Within r2SCAN, a (110)-oriented ordered BaHf0.5Ti0.5O3 surface in #225 is found to have a surface energy of 1.32 J/m2.
Within r2SCAN, ThCr2Si2-type BaPd2As2 in I4/mmm is found to have a net moment of 0.00 μB/atom.
Within r2SCAN, a (100)-oriented CsBiUO6 surface in #74 is found to have a surface energy of 0.51 J/m2.
Within r2SCAN, SnGeO4 in I41md is found to have a bulk modulus of 218 GPa.
Within r2SCAN+U, CuPtO2 in Pmmm (remark: the magnetic order is undecided) is found to have a largest atomic moment of 0.44 μB, a magnetisation of 0.00 T, a size of the spin polarisation at Fermi level of 0.00 % and a lead of parallel spins over the best other order of -2 meV per magnetic atom.
Within r2SCAN, Hf6O2N in #162 is found to have a net moment of 0.00 μB/atom.
Within r2SCAN, BiSbTeSe2 in #160 is found to have a volume of 31.2 Å³/atom.
In4As3Se in I-42m was studied in r2SCAN+rVV10, where its density equals 5.37 g/cm³, its energy above competing phases equals 104 meV/atom, its cohesive energy equals 3.14 eV/atom and its states at Fermi level equals 0.27 per eV per atom.